First-principles data

According to r2SCAN, a recoiling N atom in BN (hexagonal BN structure, bonded to 3 B, 192-atom cell at 0 K, at r2SCAN+rVV10's lattice, kicked about 3° off [11-20], 33° from pointing at a bonded neighbour, on a line that passes 0.1 Å from the N atom 2.5 Å ahead, one trajectory after a recoil of 32.6 eV) (remark: not checked against measurements) has an energy stored in the relaxed damage of 10.15 eV.